First-principles data

MACE-MPA-0 (machine-learned potential) predicts that Pb3SnS2Se2 (R-3m) has a shear modulus (Hill average) of 22.34 GPa, a Young's modulus (Hill average) of 57.84 GPa, an elastic constant C11 of 75.98 GPa, an elastic constant C12 of 28.17 GPa, an elastic constant C13 of 37.72 GPa and an elastic constant C33 of 63.03 GPa. PET-OMat-S (machine-learned potential) gives LaSi₆Sr₂ (P6/mmm) a shear modulus (Hill average) of 11.99 GPa, a Young's modulus (Hill average) of 33.42 GPa, an elastic constant C11 of 69.00 GPa, an elastic constant C12 of 66.98 GPa, an elastic constant C13 of 30.85 GPa and an elastic constant C33 of 80.19 GPa. PBEsol+D3 gives Ca₂LiOSb (P4/mmm) a shear modulus (Hill average) of 52.57 GPa, a Young's modulus (Hill average) of 123.9 GPa, an elastic constant C11 of 144.6 GPa, an elastic constant C12 of 28.99 GPa and an elastic constant C13 of 33.77 GPa. PBEsol predicts that Na₂PS₄Tl (I4̄2m) has a shear modulus (Hill average) of 7.60 GPa, a Young's modulus (Hill average) of 20.82 GPa, an elastic constant C11 of 52.61 GPa, an elastic constant C12 of 18.65 GPa and an elastic constant C13 of 16.98 GPa. PET-OMAD-S+D3(BJ) (machine-learned potential) gives Br₅ClI₂Pt₂ (Cm) a shear modulus (Hill average) of 18.14 GPa, a Young's modulus (Hill average) of 46.55 GPa, a highest zone-centre vibration of the computed cell of 266.5 cm⁻¹, an energy of mixing from PtCl3I and PtBr3I in the C2/m structure of 6.268 meV/atom and a Poisson's ratio (Hill average) of 0.283. PET-MAD-S 1.6 (machine-learned potential) predicts that Zr2Cu2GeSiSb2 (P-4m2) has a shear modulus (Hill average) of 48.74 GPa, a Young's modulus (Hill average) of 126.9 GPa, an elastic constant C11 of 187.9 GPa, an elastic constant C12 of 78.81 GPa, an elastic constant C13 of 75.74 GPa and an elastic constant C33 of 137.7 GPa. PET-MAD-S 1.6 (machine-learned potential) gives CsAgHfF6 (P312) a shear modulus (Hill average) of 6.26 GPa, a Young's modulus (Hill average) of 17.23 GPa, an elastic constant C11 of 38.96 GPa, an elastic constant C12 of 31.17 GPa, an elastic constant C13 of 16.78 GPa and an elastic constant C33 of 22.65 GPa. optPBE-vdW predicts that KLiO₆Ta₂ (Fm3̄m) has a shear modulus (Hill average) of 114.9 GPa, a Young's modulus (Hill average) of 287.6 GPa, a highest zone-centre vibration of the computed cell of 930.1 cm⁻¹, a Poisson's ratio (Hill average) of 0.252, a longitudinal speed of sound in a polycrystal of 7.281 km/s and a transverse speed of sound in a polycrystal of 4.193 km/s. PET-OMAD-S (machine-learned potential) gives Ba₂OSnSr (P4/mmm) a shear modulus (Hill average) of 33.63 GPa, a Young's modulus (Hill average) of 79.81 GPa, a highest zone-centre vibration of the computed cell of 200.7 cm⁻¹, an energy of mixing from Ba3SnO and Sr3SnO in the Pm-3m structure of 16.74 meV/atom, a Poisson's ratio (Hill average) of 0.187 and a longitudinal speed of sound in a polycrystal of 3.984 km/s. SevenNet-0 (machine-learned potential) predicts that CdLi₂Se₂SnTe₂ (C2) has a shear modulus (Hill average) of 8.85 GPa, a Young's modulus (Hill average) of 23.69 GPa, a Poisson's ratio (Hill average) of 0.338, a longitudinal speed of sound in a polycrystal of 2.814 km/s, a transverse speed of sound in a polycrystal of 1.392 km/s and an elastic Debye temperature of 149.9 K. PET-OMat-S (machine-learned potential) predicts that CuHfInSe₃ (Cmcm) has a shear modulus (Hill average) of 20.47 GPa, a Young's modulus (Hill average) of 51.76 GPa, a Poisson's ratio (Hill average) of 0.265, a longitudinal speed of sound in a polycrystal of 3.034 km/s, a transverse speed of sound in a polycrystal of 1.717 km/s and an elastic Debye temperature of 198.0 K. PET-OMAD-S (machine-learned potential) gives ScYAuAg (F-43m) a shear modulus (Hill average) of 23.98 GPa, a Young's modulus (Hill average) of 65.93 GPa, an elastic constant C11 of 115.1 GPa, an elastic constant C12 of 74.12 GPa, an elastic constant C44 of 26.64 GPa and a Poisson's ratio (Hill average) of 0.375. In the lab, O4SiZn2 (willemite, R-3) shows a Debye temperature of 815 K (298 K, calorimetric, effective value from heat capacity at room temperature). SevenNet-0 (machine-learned potential) predicts that O₄SiZn₂ (Cmmm) has a shear modulus (Hill average) of 47.85 GPa, a Young's modulus (Hill average) of 130.6 GPa, a Poisson's ratio (Hill average) of 0.365, a longitudinal speed of sound in a polycrystal of 6.512 km/s, a transverse speed of sound in a polycrystal of 3.006 km/s and an elastic Debye temperature of 468.2 K. PET-OMat-S+D3(BJ) (machine-learned potential) predicts that Sc₂Se₃ (R3̄m) has a shear modulus (Hill average) of 23.66 GPa, a Young's modulus (Hill average) of 58.98 GPa, an elastic constant C11 of 97.86 GPa, an elastic constant C12 of 25.25 GPa, an elastic constant C13 of 16.38 GPa and an elastic constant C33 of 53.94 GPa. PET-OMAD-S (machine-learned potential) gives AgBaP (P6₃/mmc) a shear modulus (Hill average) of 31.54 GPa, a Young's modulus (Hill average) of 79.06 GPa, an elastic constant C11 of 113.3 GPa, an elastic constant C12 of 36.54 GPa, an elastic constant C13 of 32.41 GPa and an elastic constant C33 of 67.69 GPa. PET-MAD-S 1.6 (machine-learned potential) predicts that In2BP3 (I-4m2) has a shear modulus (Hill average) of 42.21 GPa, a Young's modulus (Hill average) of 108.8 GPa, an elastic constant C11 of 138.2 GPa, an elastic constant C12 of 42.98 GPa, an elastic constant C13 of 64.77 GPa and an elastic constant C33 of 159.9 GPa. PBEsol gives half-Heusler HfIrBi (F-43m) a shear modulus (Hill average) of 59.69 GPa, a Young's modulus (Hill average) of 158.2 GPa, an elastic constant C11 of 232.1 GPa, an elastic constant C12 of 109.7 GPa, an elastic constant C44 of 58.70 GPa and a Poisson's ratio (Hill average) of 0.325. EAM (force field) gives Ag₄Au (I4/m) a shear modulus (Hill average) of 33.09 GPa, a Young's modulus (Hill average) of 89.83 GPa, an elastic constant C11 of 140.0 GPa, an elastic constant C12 of 80.76 GPa, an elastic constant C13 of 93.43 GPa and an elastic constant C33 of 128.7 GPa. PET-OMat-S+D3(BJ) (machine-learned potential) gives AgCaIS (R3̄m) a shear modulus (Hill average) of 15.79 GPa, a Young's modulus (Hill average) of 40.91 GPa, an elastic constant C11 of 65.55 GPa, an elastic constant C12 of 27.98 GPa, an elastic constant C13 of 18.45 GPa and an elastic constant C33 of 46.04 GPa. MACE-MPA-0 (machine-learned potential) predicts that CdHg₂MnS₄ (Cm) (remark: not the ground state) has a shear modulus (Hill average) of 14.29 GPa, a Young's modulus (Hill average) of 39.04 GPa, a Poisson's ratio (Hill average) of 0.365, a longitudinal speed of sound in a polycrystal of 3.448 km/s, a transverse speed of sound in a polycrystal of 1.588 km/s and an elastic Debye temperature of 180.9 K. PET-OMAD-S (machine-learned potential) predicts that Pb₃SSe₂ (C2/c) has a shear modulus (Hill average) of 23.03 GPa, a Young's modulus (Hill average) of 59.70 GPa, a Poisson's ratio (Hill average) of 0.296, a longitudinal speed of sound in a polycrystal of 3.120 km/s, a transverse speed of sound in a polycrystal of 1.680 km/s and an elastic Debye temperature of 184.9 K. PET-OMAD-S (machine-learned potential) gives Ga5AsSb4 (I-4m2) a shear modulus (Hill average) of 27.95 GPa, a Young's modulus (Hill average) of 70.90 GPa, an elastic constant C11 of 94.10 GPa, an elastic constant C12 of 21.11 GPa, an elastic constant C13 of 38.41 GPa and an elastic constant C33 of 75.13 GPa. PET-MAD-S 1.6 (machine-learned potential) predicts that F₂LaLu₃N₂Se₂ (Cm) has a shear modulus (Hill average) of 34.98 GPa, a Young's modulus (Hill average) of 90.22 GPa, a highest zone-centre vibration of the computed cell of 584.8 cm⁻¹, an energy of mixing from La2NSeF and Lu2NSeF in the C2/m structure of 53.41 meV/atom, a Poisson's ratio (Hill average) of 0.289 and a longitudinal speed of sound in a polycrystal of 3.892 km/s. PET-OMAD-S (machine-learned potential) predicts that AsTi₆Zn₂ (P6̄2m) has a shear modulus (Hill average) of 51.74 GPa, a Young's modulus (Hill average) of 135.5 GPa, an elastic constant C11 of 185.2 GPa, an elastic constant C12 of 76.60 GPa, an elastic constant C13 of 99.94 GPa and an elastic constant C33 of 145.3 GPa. PET-OMat-S (machine-learned potential) gives PtTaZn₂ (P4mm) a shear modulus (Hill average) of 65.54 GPa, a Young's modulus (Hill average) of 170.1 GPa, an elastic constant C11 of 226.1 GPa, an elastic constant C12 of 101.9 GPa, an elastic constant C13 of 110.0 GPa and an elastic constant C33 of 174.0 GPa. r2SCAN gives stannite Cu2CdSiTe4 (I-42m) a shear modulus (Hill average) of 24.04 GPa, a Young's modulus (Hill average) of 63.79 GPa, an elastic constant C11 of 87.61 GPa, an elastic constant C12 of 56.34 GPa and an elastic constant C13 of 49.90 GPa. PET-MAD-S 1.6 (machine-learned potential) predicts that Ag₃Al₂Cu₂Pt (Fmmm) has a shear modulus (Hill average) of 39.81 GPa, a Young's modulus (Hill average) of 108.0 GPa, a highest zone-centre vibration of the computed cell of 277.5 cm⁻¹, a Poisson's ratio (Hill average) of 0.356, a longitudinal speed of sound in a polycrystal of 4.249 km/s and a transverse speed of sound in a polycrystal of 2.010 km/s. PET-MAD-S 1.6+D3(BJ) (machine-learned potential) gives Cl₅Rb₂STa (I4mm) a shear modulus (Hill average) of 8.70 GPa, a Young's modulus (Hill average) of 22.50 GPa, an elastic constant C11 of 34.02 GPa, an elastic constant C12 of 7.92 GPa, an elastic constant C13 of 13.36 GPa and an elastic constant C33 of 26.02 GPa. PET-OMAD-S (machine-learned potential) gives AlGa₂N₂P (P3m1) a shear modulus (Hill average) of 63.86 GPa, a Young's modulus (Hill average) of 165.2 GPa, an elastic constant C11 of 217.9 GPa, an elastic constant C12 of 97.34 GPa, an elastic constant C13 of 69.97 GPa and an elastic constant C33 of 292.7 GPa. SevenNet-l3i5+D3(BJ) (machine-learned potential) gives Br₄ORbTa (C2) a shear modulus (Hill average) of 10.91 GPa, a Young's modulus (Hill average) of 27.17 GPa and a Poisson's ratio (Hill average) of 0.245. PET-OMAD-S (machine-learned potential) predicts that BeMgP₄Sn₂ (I4̄) has a shear modulus (Hill average) of 31.95 GPa, a Young's modulus (Hill average) of 82.51 GPa, an elastic constant C11 of 90.97 GPa, an elastic constant C12 of 51.98 GPa, an elastic constant C13 of 51.45 GPa and an elastic constant C33 of 101.5 GPa. PET-OMAD-S+D3(BJ) (machine-learned potential) gives Al₂Ga₃InSb₆ (C222) a shear modulus (Hill average) of 25.82 GPa, a Young's modulus (Hill average) of 66.47 GPa, a Poisson's ratio (Hill average) of 0.287, a Vickers hardness (empirical estimate) of 3.899 GPa, a longitudinal speed of sound in a polycrystal of 4.017 km/s and a transverse speed of sound in a polycrystal of 2.196 km/s.